First-principles data

When Al3B3N4P2 in Amm2 is calculated with r2SCAN+D3(BJ), the density of electronic states g(E) within roughly 0.4 eV on either side of the Fermi level is 0.130 states/eV per atom.
When CsPbBr2Cl in P4/mmm (+2% biaxial strain in the (110) plane) is calculated with DFT (LDA) (remark: without LO-TO splitting), the highest phonon wavenumber at q = 0 (without LO–TO splitting) is 118 cm-1.